First-principles data

At the PBEsol on HSE06 geometries level, a Se substitutional on O in monoclinic ZrO₂ [P2₁/c, no. 14] (charge +3, spin 1/2, on the O site with 3 Zr at a mean 2.09 Å, about C1 symmetry, nucleus: O with 4 Zr at 2.11 to 2.33 Å, 3.07 Å from the atom with the most spin) (remark: this charge is never the stable one) shows a ¹⁷O A_iso of -3.45 MHz, a uniaxial hyperfine constant b of the oxygen-17 nucleus (A∥ = a + 2b) of -2.47 MHz, an oxygen-17 quadrupole coupling constant (QCC) of -0.91 MHz and a spin-up minus spin-down electron count in the atom's Voronoi cell of 0.019 electrons.
At the PBEsol on HSE06 geometries level, a complex of a Si substitutional on Al and a Ge substitutional on Al in α-Al₂O₃ [R3̄c, no. 167] (charge +1, spin 1/2, about C1 symmetry, nucleus: O with 3 Al at 1.85 to 1.97 Å and 1 Ge at 1.94 Å, 1.94 Å from the atom with the most spin) (remark: this charge is never the stable one) shows a ¹⁷O A_iso of -123 MHz, a uniaxial hyperfine constant b of the oxygen-17 nucleus (A∥ = a + 2b) of -18.5 MHz and a spin-up minus spin-down electron count in the atom's Voronoi cell of 0.116 electrons.
According to DD-PBE0 on HSE06 geometries, a complex of an O monovacancy and a Sc substitutional on Hf in HfZrO₄ [Pc, no. 7] (polar orthorhombic phase, Hf and Zr in alternate (001) planes, charge +2, spin 1/2, on the O site with 2 Hf and 1 Zr at a mean 2.11 Å, about C1 symmetry, nucleus: O with 2 Zr at 2.17 to 2.27 Å and 1 Sc at 2.24 Å, with the most spin) has a ¹⁷O A_iso of -43.5 MHz, a uniaxial hyperfine constant b of the oxygen-17 nucleus (A∥ = a + 2b) of -118 MHz, an oxygen-17 quadrupole coupling constant (QCC) of -13.2 MHz and a spin-up minus spin-down electron count in the atom's Voronoi cell of 0.782 electrons.
According to PBEsol on HSE06 geometries, a complex of a Cu interstitial defect and a Ba substitutional on Hf in monoclinic HfO₂ [P2₁/c, no. 14] (charge 0, spin 1/2, about C1 symmetry, nucleus: O with 1 Cu at 1.93 Å and 3 Hf at 2.11 to 2.22 Å, 1.93 Å from the atom with the most spin) has a ¹⁷O A_iso of -34.3 MHz, a uniaxial hyperfine constant b of the oxygen-17 nucleus (A∥ = a + 2b) of -19.2 MHz, an oxygen-17 quadrupole coupling constant (QCC) of -3.56 MHz and a spin-up minus spin-down electron count in the atom's Voronoi cell of 0.115 electrons.
According to PBEsol on HSE06 geometries, Fe on Hf's site in HfSiO4 [I41/amd] (charge +1, spin 7/2, about C1 symmetry, nucleus: O with 1 Si at 1.69 Å and 1 Fe at 2.12 Å, 2.12 Å from the atom with the most spin) (remark: not a gapped ground state in this method) has a ¹⁷O A_iso of -16.9 MHz, a uniaxial hyperfine constant b of the oxygen-17 nucleus (A∥ = a + 2b) of -8.36 MHz, an oxygen-17 quadrupole coupling constant (QCC) of -5.68 MHz and a spin-up minus spin-down electron count in the atom's Voronoi cell of 0.652 electrons.
At the r²SCAN on HSE06 geometries level, Ti on Mg's site next to interstitial H in MgO [Fm-3m] (charge 0, spin 1/2, about Cs symmetry, nucleus: O with 5 Mg at 2.00 to 2.25 Å, 1 H at 2.01 Å and 1 Ti at 2.18 Å, 2.18 Å from the atom with the most spin) (remark: in a test radical the isotropic part was over 25% off the all-electron value) shows a ¹⁷O A_iso of 1.88 MHz and a uniaxial hyperfine constant b of the oxygen-17 nucleus (A∥ = a + 2b) of -5.06 MHz.
At the HSE06 hybrid DFT level, an Os substitutional on Zn in wurtzite ZnO (charge +1, spin 3/2, about Cs symmetry, nucleus: O with 4 Zn at 1.97 to 1.98 Å, 3.44 Å from the atom with the most spin) (remark: the ground state is unsure) shows a ¹⁷O A_iso of -9.40 MHz, a uniaxial hyperfine constant b of the oxygen-17 nucleus (A∥ = a + 2b) of -1.39 MHz, an oxygen-17 quadrupole coupling constant (QCC) of 0.37 MHz, an asymmetry parameter of the electric-field-gradient (EFG) tensor of 0.13, a spin-up minus spin-down electron count in the atom's Voronoi cell of 0.030 electrons and a PAW-sphere s spin population of the atom of 0.003 electrons.
At the HSE06 hybrid DFT level, a Ni substitutional on Ti in rutile TiO₂ (charge +2, spin 1, about Cs symmetry, nucleus: O with 3 Ti at 1.93 to 2.04 Å, 2.75 Å from the atom with the most spin) (remark: a lower, rearranged state exists; the ground state is unsure) shows a ¹⁷O A_iso of -4.79 MHz, a uniaxial hyperfine constant b of the oxygen-17 nucleus (A∥ = a + 2b) of 2.20 MHz, an oxygen-17 quadrupole coupling constant (QCC) of -1.72 MHz, an asymmetry parameter of the electric-field-gradient (EFG) tensor of 0.89, a spin-up minus spin-down electron count in the atom's Voronoi cell of 0.045 electrons and a PAW-sphere s spin population of the atom of 0.002 electrons.
At the PBEsol on HSE06 geometries level, a Te substitutional on O in α-quartz SiO₂ [P3₂21, no. 154] (charge +1, spin 1/2, about C1 symmetry, nucleus: O with 2 Si at 1.62 to 1.63 Å, 3.12 Å from the atom with the most spin) shows a ¹⁷O A_iso of -21.6 MHz, a uniaxial hyperfine constant b of the oxygen-17 nucleus (A∥ = a + 2b) of -5.97 MHz, an oxygen-17 quadrupole coupling constant (QCC) of -5.06 MHz and a spin-up minus spin-down electron count in the atom's Voronoi cell of 0.053 electrons.
According to DD-PBE0 on HSE06 geometries, a complex of a Li interstitial defect and a N substitutional on O in monoclinic Ga₂O₃ (charge +1, spin 1/2, on the O site with 3 Ga at a mean 1.87 Å, about C1 symmetry, nucleus: O with 3 Ga at 1.81 to 1.94 Å, 2.94 Å from the atom with the most spin) has a ¹⁷O A_iso of -4.88 MHz, a uniaxial hyperfine constant b of the oxygen-17 nucleus (A∥ = a + 2b) of -4.17 MHz, an oxygen-17 quadrupole coupling constant (QCC) of 6.34 MHz and a spin-up minus spin-down electron count in the atom's Voronoi cell of 0.023 electrons.